First-principles data

SnPS3 in R-3, substitutional Ga impurity at the Sn site, 1 of 6 replaced / r²SCAN+rVV10 / net magnetic moment of the simulation cell (spin only): 1 μB / maximum atom-resolved spin moment: 0.302 μB
CaCl2 in Fm-3m, (110) surface, 11.7 Å film / MACE-MPA-0 (machine-learned potential) / surface energy σ: 0.22 J m-2
corundum-type In2O3 (0001), thickness t = 9.8 Å / PBE / E_vac − E_VBM: 6.42 eV [expt.: In2O3 (Ia-3): ionisation energy = 8.15 eV]
SrSbSe3 in R-3, sheet, 2 layers / PBE+D3(BJ) / E_vac − E_VBM: 5.96 eV